Simulation summary

At the HSE06 on r²SCAN+rVV10 geometries level, vanadium-doped 2H-WS₂ (P63/mmc) at a doping level of 7.7×10²⁰ atoms/cm³ (4.17% W-site substitution) (bulk layered crystal, periodic array of neutral dopants, at the undoped r2SCAN+rVV10 lattice, no spin-orbit coupling) (remark: not checked against measurements) shows an average energy of the resonant V d level in the conduction band (VBM = 0) of 2.17 eV, a V d-band minimum in the conduction band (relative to EV) of 2.09 eV, a V d-level top in the CB (relative to VBM) of 2.25 eV, a filling factor of the V d level inside the conduction band (CB) of 0.0 % and a V-projected weight of the V d resonance in the conduction band of 26 %.